Compound	Space group	Method	Width of the clear window above the lowest plasmon [eV]	Width of the hyperbolic range of photon energy [eV]	Chroma C*	Lightness L*	Redness a*	Yellowness b*
ZnTi4N5	I4/m	r²SCAN	0.00	0.00	22	56	22	1
barium aluminum oxide Ba3AlO4	I4/mcm	r²SCAN	0.51	0.07	8	45	-2	7
Tb3PS2	Immm	r²SCAN	0.18	0.00	55	54	51	20
CaIn2Se3	P-3m1	r²SCAN+rVV10	0.95	0.08	16	57	1	-16
Li17Mg5Pd7Ge7Te4	R3m	r²SCAN+rVV10	0.35	0.00	46	41	42	-19
GaB4N4	P-6m2	r²SCAN+rVV10	2.03	2.66	13	82	-3	13
scandium aluminum nitride ScAl20N19	P3m1	r²SCAN	0.00	0.75	3	42	-2	2
strontium lanthanum bismuth oxide SrLa2Bi2O2	I4/mmm	r²SCAN	0.42	1.86	37	63	35	13
Na2TlW2Mo2O12	P4_2/nnm	r²SCAN	0.00	0.00	20	35	20	-1
RbB4N4	P-3m1	r²SCAN+rVV10	3.53	0.53	67	57	-9	66
Na3Sc3Zr2O6N2	R-3m	r²SCAN+rVV10	0.53	1.48	16	45	-7	-15
lithium copper gallium silicide Li8Cu16GaSi7	Fm-3m	r²SCAN	0.00	0.00	48	63	48	-6
Hf4CN3	Cmmm	r²SCAN	0.00	0.00	35	92	-7	34
scandium hafnium nitride Sc2HfN3	Immm	r²SCAN	0.75	0.00	70	46	70	3
In3GeO6	Ia-3	r²SCAN+rVV10	2.98	0.00	20	16	8	-18
SrNd3Te4	R-3m	r²SCAN	0.00	0.24	27	36	21	-17